Calculated properties

According to r2SCAN, the (10-17) facet of hafnium carbide Hf₂C (No. 166) has a work function φ of 3.50 eV.
At the r2SCAN level, the (11-2) surface of Fe2CoAl8 (C2/m) shows a work function φ of 4.46 eV.
According to r²SCAN+rVV10, the (100) surface of SrNb2Se4 (P21/m) has a work function φ of 4.63 eV.
At the r2SCAN level, the (310) facet of nickel silicide Ni₄Si (No. 87) (no spin) shows a work function φ of 4.89 eV.
According to r2SCAN, the (10-11) facet of hP16-WB₃ has a work function φ of 5.70 eV.
According to r²SCAN+rVV10, the (0001) facet of B1 C7 Cs3 (No. 166) has a work function φ of 1.90 eV.
According to PBEsol, the (112) facet of Ho₂Pt intermetallic (No. 62) has a work function φ of 3.47 eV.
At the r2SCAN level, the (133) facet of Fe₂Pd₇ intermetallic (No. 69) shows a work function φ of 4.86 eV.
According to r2SCAN, the (102) facet of CoPd intermetallic (No. 129) has a work function φ of 4.82 eV.
According to r2SCAN, the (001) facet of As2 Mg1 Te1 Y2 (No. 129) has a work function φ of 4.78 eV.
At the r2SCAN level, the (11-23) facet of hafnium nitride Hf₆N (No. 148) shows a work function φ of 3.97 eV.
At the r2SCAN level, the (100) facet of ScMg₃ intermetallic (No. 217) shows a work function φ of 3.37 eV.